First-principles data

[HSE06] cubic TiS2 [Fd-3m]: calculated electronic gap between occupied and empty levels = 0.016 eV
[HISS] CsKCl2F2 [I4mm], neutral Cl vacancy (5-fold site), 30-atom cell: calculated electronic gap between occupied and empty levels = 4.017 eV, net spin magnetization integrated over the cell = 1 μ_B, maximum spin magnetic moment on a single atom = 0.566 μ_B
[LDA+U] Mg3V2O8 [Cmce], Se substituting for Mg (site 2 of 2), 1 in 6: calculated electronic gap between occupied and empty levels = 1.161 eV
[r2SCAN] S2SeSn6Te3 [C2/m], P replacing Te (site 2 of 2), 1 in every 9 substituted: calculated electronic gap between occupied and empty levels = 0.000 eV
[HSE06] tungsten(VI) oxide [P-42_1m], Au replacing W, dopant: Au, 12.5%: calculated electronic gap between occupied and empty levels = 0.000 eV
[mBEEF] IrNiO6Ra2 [Fm-3m], Cu replacing Ni, 1 in every 4 substituted (remark: doubtful: the moment doesn't fit the electron count, so bands are partly filled on this k-mesh): calculated electronic gap between occupied and empty levels = 0.000 eV
[r2SCAN+rVV10] pyrite-type lead(IV) oxide, Zn replacing Pb, 1 in every 8 substituted: calculated electronic gap between occupied and empty levels = 0.000 eV
[PBE0] F6IrNaRb [P312]: calculated electronic gap between occupied and empty levels = 2.949 eV, maximum spin magnetic moment on a single atom = 0.642 μ_B
[r2SCAN+SOC] SnGe11 [C2], In substituting for Ge (site 4 of 6), 1 in 22: calculated electronic gap between occupied and empty levels = 0.000 eV
[PBEsol] PtS10Sn4 [P-3m1], Sb replacing S (site 3 of 5), 1 in every 30 substituted (remark: doubtful: the moment doesn't fit the electron count, so bands are partly filled on this k-mesh): calculated electronic gap between occupied and empty levels = 0.000 eV
[DD-r2SCANH] selenium monosulfide [P2_12_12_1], Sb replacing S (site 2 of 2), 1 in every 16 substituted: calculated electronic gap between occupied and empty levels = 0.970 eV, net spin magnetization integrated over the cell = 1 μ_B, maximum spin magnetic moment on a single atom = 0.324 μ_B
[SG4] Al2In3NP4 [Cm], Sn replacing P (next to 1 Al and 3 In), 1 in every 12 substituted: calculated electronic gap between occupied and empty levels = 0.000 eV
[vdW-DF] HgSSeZn [Cm], neutral S-on-Se antisite defect (site 3 of 3), cell size N_atoms = 48: calculated electronic gap between occupied and empty levels = 0.039 eV
[HSE06+D3(BJ)] ordered Hf0.5Ti0.5Se2 [P-3m1], Sc replacing Hf, 1 in every 6 substituted: calculated electronic gap between occupied and empty levels = 0.000 eV
[mBEEF] RuAl2 [I4/mmm], Be substituting for Al, 1 in 18: calculated electronic gap between occupied and empty levels = 0.000 eV
[r2SCAN] AsCa2GaGe [P2_1/m], Sb replacing Ge, 1 in every 6 substituted: calculated electronic gap between occupied and empty levels = 0.000 eV